Calculated properties

| crystal | space group | case | theory | remark | m_e* [m₀] | experiment |
|---|---|---|---|---|---|---|
| MgLu2O4 | I4/mmm | - | revPBE+D3(BJ) | - | 0.36 | - |
| Li7VO6 | R3 | - | PBEsol | doubtful | 2.07 | - |
| Ga5AlN6 | P3m1 | under biaxial strain of -1% in the (0001) plane | PBEsol | - | 0.20 | - |
| monoclinic WO3 | P21/c | +0.8% biaxial strain in the (001) plane | PBEsol | doubtful | 0.37 | unstrained WO3 (P21/c): electron mass 0.9 m_e (298 K, approximate value) |
| K4AlTaCl12 | R-3m | - | AM05 | doubtful | 1.62 | - |
| WMoSe2Te2 | P3m1 | at 1 GPa | optB88-vdW | - | 0.46 | - |
| AlB5N6 | Amm2 | - | GFN1-xTB (tight binding) | doubtful: it relaxed to a cell whose proportions differ from the given one's by over 8% | 1.25 | - |
| Cs2NaInF6 double perovskite | - | - | r2SCAN | - | 0.59 | - |